{"formula": "Fe2P2O7", "case": "(010) film, about 12 Å thick, with Sn for the outermost Fe", "xc": "PBEsol", "mean distance to the nearest neighbour [Å]": 1.641, "height between the outermost atoms [Å]": 11.53, "distance from a replaced site to the nearest atom of the rest of the film [Å]": 2.233}
{"formula": "LaAuSn", "sg": "F-43m", "case": "(110) surface, 9.7 Å film", "xc": "r2SCAN", "mean distance to the nearest neighbour [Å]": 2.909, "distance between the film's outermost nuclei [Å]": 7.516, "shortest distance between two atoms [Å]": 2.858}
{"formula": "SnPtS2Se2", "sg": "No. 8", "case": "2D slab, 4 ML", "xc": "HSE06+D3", "mean distance to the nearest neighbour [Å]": 2.456, "height between the outermost atoms [Å]": 20.70, "mean spacing of the layers [Å]": 5.940}
{"formula": "RhSbO4", "sg": "I41md", "case": "(110) surface, 11.6 Å film", "xc": "r2SCAN", "mean distance to the nearest neighbour [Å]": 1.972, "distance between the film's outermost nuclei [Å]": 11.10, "shortest distance between two atoms [Å]": 1.928}
{"formula": "Hf2InC", "sg": "R3m", "case": "(11-20) surface, 9.8 Å film", "xc": "r2SCAN", "mean distance to the nearest neighbour [Å]": 2.400, "distance between the film's outermost nuclei [Å]": 8.182, "shortest distance between two atoms [Å]": 2.105}
{"formula": "Ti2Si", "sg": "No. 194", "case": "(10-10) surface plane, 11.4-Å-thick slab", "xc": "r2SCAN", "mean distance to the nearest neighbour [Å]": 2.568, "distance between the film's outermost nuclei [Å]": 10.24, "shortest distance between two atoms [Å]": 2.525}
{"formula": "PdAu2In", "sg": "I-4m2", "case": "(100) surface, 8.2 Å film", "xc": "r2SCAN", "mean distance to the nearest neighbour [Å]": 2.830, "distance between the film's outermost nuclei [Å]": 6.448, "shortest distance between two atoms [Å]": 2.783}
{"formula": "Ta5Mo2", "sg": "No. 166", "case": "(0001) surface plane, 13.0-Å-thick slab", "xc": "r2SCAN", "mean distance to the nearest neighbour [Å]": 2.682, "distance between the film's outermost nuclei [Å]": 11.64, "shortest distance between two atoms [Å]": 2.605}
{"formula": "CaAg3In", "sg": "I4mm", "case": "(100) surface, 6.2 Å film", "xc": "r2SCAN", "mean distance to the nearest neighbour [Å]": 2.789, "distance between the film's outermost nuclei [Å]": 4.735, "shortest distance between two atoms [Å]": 2.695}
{"formula": "IrCoNi2Al4", "sg": "I4mm", "case": "(100) surface, 6.0 Å film", "xc": "r2SCAN", "mean distance to the nearest neighbour [Å]": 2.456, "distance between the film's outermost nuclei [Å]": 4.271, "shortest distance between two atoms [Å]": 2.388}
{"formula": "PdCo2Ge2", "sg": "No. 127", "case": "(100) surface plane, 13.6-Å-thick slab", "xc": "r2SCAN", "remark": "doubtful", "mean distance to the nearest neighbour [Å]": 2.447, "distance between the film's outermost nuclei [Å]": 12.41, "shortest distance between two atoms [Å]": 2.400}
{"formula": "Pd3Se", "sg": "Cmcm", "case": "(100) surface, 3.8 Å film", "xc": "r2SCAN", "mean distance to the nearest neighbour [Å]": 2.363, "distance between the film's outermost nuclei [Å]": 2.772, "shortest distance between two atoms [Å]": 2.359}
{"formula": "La3In2Ge", "case": "(10-10) film, about 9 Å thick (on the ordered crystal's own axes), with Al for the outermost In", "xc": "PBEsol", "mean distance to the nearest neighbour [Å]": 3.012, "height between the outermost atoms [Å]": 7.259, "distance from a replaced site to the nearest atom of the rest of the film [Å]": 2.941}
{"formula": "Y2SnTe4", "sg": "No. 12", "case": "(001) surface plane, 6.8-Å-thick slab", "xc": "r2SCAN", "mean distance to the nearest neighbour [Å]": 2.914, "distance between the film's outermost nuclei [Å]": 6.067, "shortest distance between two atoms [Å]": 2.804}
{"formula": "Y7Pd2Se2", "sg": "Imm2", "case": "(010) surface, 15.2 Å film", "xc": "r2SCAN", "mean distance to the nearest neighbour [Å]": 2.865, "distance between the film's outermost nuclei [Å]": 13.71, "shortest distance between two atoms [Å]": 2.718}
{"formula": "PtAuAg2", "sg": "No. 12", "case": "(010) surface plane, 8.5-Å-thick slab", "xc": "r2SCAN", "mean distance to the nearest neighbour [Å]": 2.762, "distance between the film's outermost nuclei [Å]": 7.226, "shortest distance between two atoms [Å]": 2.650}